We ran rVV10 on SbBN$_{2}$ (space group P$\bar{6}$m2, #187) and found that its lowest zone-center optical phonon frequency (negative if imaginary) is -448.4 cm^-1.

When PbSrHf$_{2}$O$_{6}$ (space group P4/mmm, #123) is calculated with DFT-PBEsol (remark: without LO-TO splitting), the ω$_{max}$(Γ) is 789 cm^-1.

We ran DFT-PBEsol on W$_{3}$Mo$_{5}$N$_{8}$ (space group Cm, #8) ((001) plane strained biaxially by +1%) and found that its DOS within ~0.4 eV of E$_{F}$ is 0.384 states/eV per atom, its energy relative to the unstrained structure is 3.388 meV per atom and its average in-plane stress (σ$_{xx}$ + σ$_{yy}$)/2 (tensile > 0) is 5.239 GPa.

We ran DFT (r2SCAN) on Ta$_{2}$Br (space group C2/m, #12) (lattice fixed to that of Ta$_{2}$Cl) and found that its calculated bandgap energy is 0.0 eV.